According to GGA-PBEsol, a neutral Au antisite on the Ti site (Au_Ti) (8-fold site) in Ti₂Pd₂Au₂InAl (P-4m2) (32-atom cell, chemical potentials of the pure elements) has a defect formation energy of 1.4 eV.
At the r2SCAN+rVV10 level, a neutral Ti antisite on the Mn site (Ti_Mn) in TiMnRuSi (F-43m) (32-atom cell, chemical potentials of the pure elements) shows a defect formation energy of 0.3 eV.
According to r²SCAN, a neutral P vacancy (site 2 of 7) in Ga4B3P7 (Cm) (42-atom cell, from the pure elements) has a defect formation energy of 3.3 eV.
According to r²SCAN, a neutral Ge antisite on the Se site (Ge_Se) (3-fold site) in Cr₄GeSe₈ (F-43m) (26-atom cell, chemical potentials of the pure elements) (remark: doubtful: the cell isn't fully relaxed) has a defect formation energy of 3.3 eV.
According to PET-OMAD-S (machine-learned potential), a neutral C-on-B antisite in V5B2C (I4/mcm) (32-atom cell, from the pure elements) has a defect formation energy of 0.2 eV.
At the GGA-PBEsol level, a neutral H interstitial in SrCr2As2 (I4/mmm) (25-atom cell, from the pure elements) (remark: not the ground state) shows a defect formation energy of -0.1 eV.
According to r²SCAN, a neutral Te vacancy in Pd2NiTe6 (P-31m) (27-atom cell, from the pure elements) has a defect formation energy of 1.2 eV.
According to LDA, a neutral Y antisite on the Ni site (Y_Ni) in YNiP (P6₃/mmc) (36-atom cell, chemical potentials of the pure elements) (remark: doubtful: it includes the strain energy of another functional's geometry) has a defect formation energy of 2.5 eV.
At the r²SCAN level, a neutral Pt interstitial (Ptᵢ) in MgLaPt₄Al₂ (R-3m) (32-atom cell, chemical potentials of the pure elements) shows a defect formation energy of 0.5 eV.
At the optB86b-vdW level, a neutral Pt antisite on the Au site (Pt_Au) in Ca₂PtAuN (P4/mmm) (30-atom cell, chemical potentials of the pure elements) (remark: doubtful: it includes the strain energy of another functional's geometry) shows a defect formation energy of 0.1 eV.
According to r2SCAN+rVV10+SOC, a neutral Te antisite on the S site (Te_S) (next to 4 Cd) in Cd₃ZnS₃Te (P3m1) (32-atom cell, chemical potentials of the pure elements) (remark: doubtful: it includes the strain energy of another functional's geometry) has a defect formation energy of 0.9 eV.
At the r²SCAN level, a neutral Te vacancy (V_Te) in Ba₄BiTeO (Cmcm) (28-atom cell, chemical potentials of the pure elements) shows a defect formation energy of 4.6 eV.
According to HSE06, a neutral Ge vacancy in CsGeBrI2 (P1) (30-atom cell, from the pure elements) (remark: doubtful: it includes the strain energy of another functional's geometry) has a defect formation energy of 1.2 eV.
According to GGA-PBEsol, a neutral interstitial Ne atom (Neᵢ) in Hf₃Ta₂Ge₃ (P6₃/mcm) (32-atom cell, chemical potentials of the pure elements) has a defect formation energy of 4.1 eV.
At the r²SCAN level, a neutral Se vacancy (V_Se) (next to 3 Cd and 3 Mg) in MgCd₂Sn₂Se₅ (Cm) (30-atom cell, chemical potentials of the pure elements) shows a defect formation energy of 2.9 eV.
According to MACE-MPA-0 (machine-learned potential), a neutral Se vacancy (V_Se) in Al₂SSe₂ (Imm2) (45-atom cell, chemical potentials of the pure elements) has a defect formation energy of 3.6 eV.
According to r²SCAN, a neutral Ti vacancy (V_Ti) in TiIrSi (P31m) (27-atom cell, chemical potentials of the pure elements) has a defect formation energy of 3.0 eV.
At the r2SCAN+SOC level, a neutral Cu vacancy (site 3 of 4) in HfZrCu6 (Pmm2) (32-atom cell, from the pure elements) (remark: doubtful: it includes the strain energy of another functional's geometry) shows a defect formation energy of 0.9 eV.
According to r2SCAN+D3(BJ)-ATM, a neutral O interstitial (Oᵢ) in BaTi₂Nb₂O₆ (P4/mmm) (33-atom cell, chemical potentials of the pure elements) has a defect formation energy of -3.9 eV.
At the PET-OMat-S (machine-learned potential) level, a neutral Cs vacancy (V_Cs) in Cs₂Hg₃I₈ (Cm) (26-atom cell, chemical potentials of the pure elements) shows a defect formation energy of 4.1 eV.
According to AM05, a neutral Y antisite on the Pd site (Y_Pd) (site 3 of 4) in YNb₂Pd₉ (I4/mmm) (24-atom cell, chemical potentials of the pure elements) (remark: doubtful: it includes the strain energy of another functional's geometry) has a defect formation energy of 0.8 eV.
At the r2SCAN+D4 level, a neutral B vacancy (V_B) in Al₃BP₂As₂ (Pmm2) (72-atom cell, chemical potentials of the pure elements) shows a defect formation energy of 1.6 eV.
According to vdW-DF-cx, a neutral interstitial N atom (Nᵢ) in ordered PdIn₀.₇₅Al₀.₂₅ (R3) (32-atom cell, chemical potentials of the pure elements) (remark: doubtful: it includes the strain energy of another functional's geometry) has a defect formation energy of 1.8 eV.
According to MACE-MPA-0 (machine-learned potential), a neutral Ta-on-Mo antisite (site 1 of 3) in Ta3Mo3C4 (P4mm) (40-atom cell, from the pure elements) has a defect formation energy of -0.7 eV.